DFT results

| compound | space group | system | theory | result |
|---|---|---|---|---|
| Hg3ZnSTe3 | R3m | under +3.6% shear between [11-20] and [0001] | HSE06 | theoretical min. direct gap 0.517 eV; E_strain 1.600 meV atom⁻¹; shear stress 0.460 GPa |
| Ni3ZnO7 | R-3 | biaxially strained by -1% in the (0001) plane | HSE06 | theoretical min. direct gap 2.704 eV; E_strain 2.619 meV atom⁻¹; average of the two in-plane principal stresses (tension taken as positive) -4.009 GPa |
| BeAg2SiTe3S | P1 | - | HSE06 | theoretical min. direct gap 2.104 eV; optical transition energy (median) 5.377 eV |
| LaHfSbO6 | P312 | +0.5% biaxial strain in the (11-20) plane | PBEsol | theoretical min. direct gap 3.375 eV |
| LiAgIn2Se4 | I-4 | +2% biaxial (100) strain at constant perpendicular cell length | PBEsol | theoretical min. direct gap 0.686 eV |
| AgAuGa2S4 | P2221 | - | r2SCAN0 | theoretical min. direct gap 2.387 eV |
| In2Ga3P4As | Cm | +2% uniaxial strain along [100], other dimensions held | PBEsol | theoretical min. direct gap 0.572 eV |
| ZrPtS4 | P2/m | - | GLLB-SC | theoretical min. direct gap 1.490 eV |
| BaSn3S4 | Cmmm | - | rMGGAC | theoretical min. direct gap 0.296 eV |
| XeF2 | I4/mmm | [001] axis strained uniaxially by +1.5% | DD-PBE0 | theoretical min. direct gap 7.305 eV |
| Zr4IrRh3As4 | P-43m | - | HSE06 | theoretical min. direct gap 1.679 eV; directionally averaged hole effective mass (harmonic mean) 0.310 m_0 |
| Sn2As2Se5 | P-3m1 | +1.5% shear strain between [1-100] and [0001] | r2SCAN+rVV10 | theoretical min. direct gap 0.388 eV |
| LuBiO4 | P21/c | [001] axis strained uniaxially by +0.5% | HSE06 | theoretical min. direct gap 2.420 eV |
| C3H5AuClN | P21/m | at 2 GPa | HSE06+D3 | theoretical min. direct gap 4.634 eV |
| PbSiO3 | P2/c | - | DD-RSH-CAM | theoretical min. direct gap 5.269 eV |
| Cs2PtAs2 | Cmcm | - | LC-ωPBE | theoretical min. direct gap 6.139 eV |